Simulation summary

compound & space group & case & theory & remark & ¹⁷⁷Hf isotropic hyperfine parameter a$_{iso}$ [MHz] & ¹⁷⁷Hf anisotropic hyperfine parameter b (A∥ = a + 2b) [MHz] \\
\hline
monoclinic hafnium dioxide & #14 & Ba$_{Hf}$-Ba$_{Hf}$ complex, charge -1, spin 1/2, about C1 symmetry, nucleus: Hf with 7 O at 2.03 to 2.23 Å, 6.57 Å from the atom with the most spin & PBEsol on HSE06 geometries & this charge is never the stable one; the isotropic part lacks core polarization & 4.79 & 0.37 \\
ordered Hf$_{0.5}$Zr$_{0.5}$O$_2$ & #7 & point defect Pt$_{Hf}$, polar orthorhombic phase, Hf and Zr in alternate (001) planes, charge -1, spin 1/2, about C1 symmetry, nucleus: Hf with 7 O at 2.06 to 2.25 Å, 3.57 Å from the atom with the most spin & HSE06 & hardly checked against measurements for such a metal; the isotropic part lacks core polarization & -1.67 & 0.31 \\